According to r²SCAN, CsIO$_{3}$ (R3m, no. 160) has a shear modulus G of 14.3 GPa, a Young's modulus of 35.6 GPa, a Poisson's ratio σ of 0.24, a density of 4.96 g/cc, a K of 22.8 GPa and an elastic anisotropy index Aᵁ of 0.30. As measured, CsIO3 (phase not stated) has a density of 4.85 g/cm³ (298 K).